Calculated properties

r²SCAN+rVV10 predicts that the reaction N-TiBr3* + NH3 → N-TiBr2(NH2)* + HBr (co-reactant's ligand exchange; following N-H* + TiBr4 → N-TiBr3* + HBr; the grafted Ti is bonded to one N and two NH of the surface) on TiN(111) capped by a complete NH layer occupying the next N layer's sites (0.93 nm² simulation cell) has a new Ti-N bond length in the product of 1.89 Å and a new H-N bond length in the product of 1.02 Å.